{"compound": "SnGe2SiO8", "space_group": "C2/m", "system": "neutral antisite Sn on the Ge sublattice (Sn_{Ge}), 36-atom cell", "method": "HSE06@PBE", "calculated largest spacing between adjacent energy levels near the Fermi level [eV]": 4.320, "calculated energy of the lowest unoccupied state relative to the highest occupied state [eV]": 4.320}